Simulation summary

Calculations on orthorhombic Mn2Co2MgO8 (Imm2) with r2SCAN+U yield an electron effective mass along [100] of 1.6 m0, an effective mass of electrons along the crystallographic b axis of 1.6 m0 and a m_e*[001] of 5.2 m0. With r2SCAN+U+rVV10, we obtain for CdCl2-type NiI2 (R-3m) an ab-plane hole mass of 1.0 m0 and a c-axis hole effective mass of 35 m0. With DFT (r2SCAN), we obtain for Y2PtGe3 (Fmmm) a germanium 4p occupation number per atom of 3.0 and a Ge 4p-band center vs. E_F (occupied states) of -3.84 eV. With DFT (r2SCAN), we obtain for tetragonal InTiHf2 (P4/mmm) an optical reflectivity R at 450 nm of 49 %, an optical reflectivity R at 550 nm of 47 %, an optical reflectivity R at 633 nm of 51 % and an optical reflectivity R at 650 nm of 51 %.